Simulation summary

formula & theory & log₁₀(ρ_c in Ω·cm²) \\
\hline
a-Ti0.50Si0.50/Si interface model 11 with As_Si in plane 4 (site 1, 4 Si in the first shell) & a tunnelling model on r²SCAN (VASP, relaxed) & -9.45 \\
As for Si in plane 1 (site 1, with 4 Si as neighbours) at a contact of amorphous Y0.33Si0.67 on Si, sample 4 & a tunnelling model on r²SCAN (VASP, relaxed) & -9.20 \\
In_i in the a-Ti0.33(Si,Ge)0.67 layer of a contact to Si0.5Ge0.5 (site 1, coordination 1 Ge + 4 Si, sample #3) & a tunnelling model on r²SCAN (VASP, relaxed, spin orbit: False) & -8.69 \\
a-Ti0.62Si0.38/Si interface model 2 with Sb_Si in plane 3 (site 2, 4 Si in the first shell) & a tunnelling model on HSE06+SOC & -9.32 \\
a-Ti0.50Si0.50/Si interface model 10 with B_Si in plane 3 (site 2, 4 Si in the first shell) & a tunnelling model on r²SCAN (our DFT code, unrelaxed) & -9.21 \\
a-Ti0.33Si0.67/Si interface model 2 with In_Si in plane 3 (site 1, 4 Si in the first shell) & a tunnelling model on HSE06+SOC & -9.14 \\
Al substituting for Si on the film side of the interface between Si and amorphous Ti0.50Si0.50 (sample 1, site 7, coordinated by 6 Ti and 2 Si) & a tunnelling model on r²SCAN (our DFT code, unrelaxed) & -8.54 \\
S replacing Si in atomic plane 1 of the interface between amorphous Ti0.50Si0.50 and Si (site 7, coordinated to 4 Ti and 3 Si, wide sample 1) & a tunnelling model on HSE06+SOC & -9.25 \\